Simulation summary

| Compound | Method | Enthalpy of formation [eV per atom] |
|---|---|---|
| double perovskite Sr2LuBiO6 | HSE06 | -2.47 |